First-principles data

Pd$_{2}$Si(11-21)/Pt(111) was studied in r2SCAN+rVV10, where its work of separation equals 3.91 J m⁻², its closest atomic contact across the interface equals 2.34 Å and its Φ(Pd$_{2}$Si) − Φ(Pt) equals -0.770 eV.
Im-3m Li(100) on Pnma PdSi(011), fit 2 was studied in r2SCAN+rVV10, where its work of separation equals 2.16 J m⁻², its closest atomic contact across the interface equals 2.42 Å and its Φ(Li) − Φ(PdSi) equals -1.75 eV.
TaO$_{2}$(100)/t-HfO$_{2}$(100), lattice match 2 was studied in r2SCAN+rVV10 (remark: this method failed a lab check: work of separation), where its work of separation equals 1.70 J m⁻².
Within r2SCAN+rVV10, Ru$_{5}$Si$_{3}$(010)/Sr$_{2}$Nb$_{5}$O$_{9}$(001) is found to have a work of separation of 1.89 J m⁻², a closest atomic contact across the interface of 1.75 Å and a Φ(Ru$_{5}$Si$_{3}$) − Φ(Sr$_{2}$Nb$_{5}$O$_{9}$) of 3.56 eV.
Within r2SCAN+rVV10, Li(110)/Ni$_{2}$Ge(101) is found to have a work of separation of 2.25 J m⁻², a closest atomic contact across the interface of 2.48 Å and a Φ(Li) − Φ(Ni$_{2}$Ge) of -1.59 eV.
Within r2SCAN+rVV10, Na(100)/PdHg(101), lattice match 2 is found to have a work of separation of 1.16 J m⁻², a closest atomic contact across the interface of 2.72 Å and a Φ(Na) − Φ(PdHg) of -1.96 eV.
Experimentally, Ni on CaO has a work of adhesion of 0.697 J/m² (liquid metal, sessile drop). Within r2SCAN+rVV10, CaO(110) (rock salt type) with a Ni(111) overlayer (remark: this method failed a lab check: a work of adhesion's change between two substrates) is found to have a work of separation of 1.67 J m⁻², a work of adhesion W$_{ad}$ (at most 2γ_metal) of 1.67 J m⁻² and a contact angle (CA) of 109 deg.
Cr$_{3}$Si(100)/BaAg$_{2}$(011), lattice match 4 was studied in r2SCAN+rVV10, where its work of separation equals 1.92 J m⁻², its closest atomic contact across the interface equals 2.61 Å and its Φ(Cr$_{3}$Si) − Φ(BaAg$_{2}$) equals 2.37 eV.
ZrH$_{2}$(112)/NdTe(100), lattice match 2 was studied in r2SCAN+rVV10, where its work of separation equals 1.12 J m⁻², its closest atomic contact across the interface equals 2.39 Å and its Φ(ZrH$_{2}$) − Φ(NdTe) equals 0.122 eV.
Within r2SCAN+rVV10, I-42d AgAlS2(101) on Pm-3m SrZrO3(100) is found to have a work of separation of 1.52 J m⁻², a closest atomic contact across the interface of 1.76 Å and an interfacial dipole of 2.44 eV.
Within r2SCAN+rVV10, GaO$_{2}$H(100)/InS(010) is found to have a work of separation of 0.765 J m⁻², a closest atomic contact across the interface of 2.24 Å and an interfacial dipole of -1.19 eV.
Within r2SCAN+rVV10, FeP$_{2}$(001)/MoSe$_{2}$(0001) is found to have a work of separation of 0.794 J m⁻², a closest atomic contact across the interface of 2.42 Å and an interfacial dipole of 0.179 eV.